First-principles data

formula & symmetry & theory & density of states at the Fermi level [per eV per atom] \\
\hline
Ca4 N8 Sc1 Ta3 & R$\bar{3}$m & r²SCAN & 0.19 \\
Mn2GeTe4 & Pnma & r²SCAN+rVV10 & 0.11 \\
As1 Se4 Sn5 & I4/m & r²SCAN+rVV10 & 0.30 \\
Al4 La1 Pd6 & P$\bar{6}$m2 & r²SCAN & 0.49 \\
As1 Sc2 Te1 & R$\bar{3}$m & r²SCAN & 0.47 \\
Al8 Ca3 La1 & R3m & r²SCAN & 0.42 \\
delta′-NbN & P63/mmc & r²SCAN & 0.17 \\
La2AgAu3Ge4 & P-4m2 & r²SCAN & 0.29 \\